DFT results

[r²SCAN+rVV10] polar orthorhombic (Pca21) HfO2 with Ti on 6.25% of the cation sites, clamped to the polar phase's (111) plane at -2% biaxial strain, in its own lowest orientation, one quasi-random Hf30Ti2O64 cell (remark: not checked against measurements): shortest pseudocubic lattice parameter = 4.970 Å, middle pseudocubic lattice parameter = 4.986 Å, largest pseudocubic lattice parameter = 5.175 Å
[r²SCAN+rVV10] antipolar Pbca phase of Hf0.5Zr0.5O2, epitaxially strained to the (011) plane of the polar phase at +3% biaxial strain, in its own lowest-energy orientation, single Hf16Zr16O64 SQS (remark: not checked against measurements): shortest pseudocubic lattice parameter = 5.020 Å, middle pseudocubic lattice parameter = 5.096 Å, largest pseudocubic lattice parameter = 5.408 Å
[LDA] P21/c monoclinic phase of HfO2 with Ca dopants on 3.12% of cation sites and W co-dopants on 3.12%, stress-free, Hf30CaWO64 SQS supercell, one configuration (remark: not checked against measurements): shortest pseudocubic lattice parameter = 5.053 Å, middle pseudocubic lattice parameter = 5.144 Å, largest pseudocubic lattice parameter = 5.210 Å
[r²SCAN] antipolar orthorhombic (Pbca) HfO2 doped with 6.25 cat.% Sc, charge-compensated by oxygen vacancies on 1.56% of the O sites, epitaxially strained to the (111) plane of the polar phase at -1% biaxial strain, in its own lowest-energy orientation, single Hf30Sc2O63 SQS (remark: not checked against measurements): shortest pseudocubic lattice parameter = 4.997 Å, middle pseudocubic lattice parameter = 5.054 Å, largest pseudocubic lattice parameter = 5.218 Å
[r²SCAN+rVV10] antipolar orthorhombic (Pbca) ZrO2 doped with 6.25 cat.% Lu, charge-compensated by oxygen vacancies on 1.56% of the O sites, epitaxially strained to the (001) plane of the polar phase at 0% biaxial strain, in its own lowest-energy orientation, single Zr30Lu2O63 SQS (remark: not checked against measurements): shortest pseudocubic lattice parameter = 5.052 Å, middle pseudocubic lattice parameter = 5.071 Å, largest pseudocubic lattice parameter = 5.274 Å
[r²SCAN] antipolar orthorhombic (Pbca) Hf0.5Zr0.5O2 with Si on 6.25% of the cation sites and Ce on 6.25% of the cation sites, stress-free, one quasi-random Hf14Zr14Si2Ce2O64 cell (remark: not checked against measurements): shortest pseudocubic lattice parameter = 5.047 Å, middle pseudocubic lattice parameter = 5.108 Å, largest pseudocubic lattice parameter = 5.251 Å
[r²SCAN] t-phase Hf0.75Zr0.25O2 (space group P42/nmc) with 3.12 cation% Si, stress-free, Hf23Zr8SiO64 SQS supercell, one configuration (remark: not checked against measurements; the tetragonal cell is distorted, and is tetragonal only on average): shortest pseudocubic lattice parameter = 5.063 Å, middle pseudocubic lattice parameter = 5.078 Å, largest pseudocubic lattice parameter = 5.224 Å
[r²SCAN+rVV10] monoclinic (P21/c) HfO2 with Al on 9.38% of the cation sites and V on 9.38% of the cation sites, stress-free, one quasi-random Hf26Al3V3O64 cell (remark: not checked against measurements): shortest pseudocubic lattice parameter = 5.045 Å, middle pseudocubic lattice parameter = 5.057 Å, largest pseudocubic lattice parameter = 5.318 Å
[LDA] Sc-substituted polar orthorhombic HfO2 with Sc on 12.5% of cation sites and 3.12% of the O sites vacant to compensate it, epitaxially strained to the (001) plane of the polar phase at 0% biaxial strain, in its own lowest-energy orientation, single Hf28Sc4O62 SQS (remark: not checked against measurements): shortest pseudocubic lattice parameter = 4.986 Å, middle pseudocubic lattice parameter = 5.008 Å, largest pseudocubic lattice parameter = 5.154 Å
[r²SCAN+rVV10] antipolar orthorhombic (Pbca) Hf0.5Zr0.5O2 with Se on 3.12% of the anion sites, stress-free, Hf16Zr16O62Se2 SQS supercell, one configuration (remark: not checked against measurements): shortest pseudocubic lattice parameter = 5.063 Å, middle pseudocubic lattice parameter = 5.094 Å, largest pseudocubic lattice parameter = 5.282 Å
[r²SCAN] antipolar orthorhombic (Pbca) HfO2 with La on 6.25% of the cation sites and compensating vacancies on 1.56% of the O sites, with the dopants filling adjacent cation planes in turn, normal to the polar phase's b axis, stress-free, Hf30La2O63 cell (remark: not checked against measurements): shortest pseudocubic lattice parameter = 5.039 Å, middle pseudocubic lattice parameter = 5.107 Å, largest pseudocubic lattice parameter = 5.264 Å
[GGA-PBEsol] monoclinic (P21/c) Hf0.5Zr0.5O2 with Y on 12.5% of the cation sites and Mo on 6.25% of the cation sites, stress-free, one quasi-random Hf13Zr13Y4Mo2O64 cell (remark: not checked against measurements): shortest pseudocubic lattice parameter = 5.139 Å, middle pseudocubic lattice parameter = 5.217 Å, largest pseudocubic lattice parameter = 5.292 Å